## Ge(100)(2×1) with 0.5 ML OH and 0.5 ML H paired on each dimer, with OH confined to one side of the row, surface Ge atom (bonded to 3 Ge, and to Cl of the adsorbate; 1.7 Å below the adsorbate-free surface's top heavy atom) beside reacted Cl2 (split into Cl (on Ge) and Cl (with no bond to the surface)), areal coverage of 0.78 per square nanometer
HSE06 ΔSCF on r2SCAN+rVV10 geometries results
remark: a 3p hole stands in for the 3d one; other products may be lower
Ge 3d5/2 core-level binding energy (CLBE, from the surface's pre-adsorption vacuum level, aligned to one measured peak): 34.49 eV
Ge 3d5/2 CLS relative to the substrate component: 0.54 eV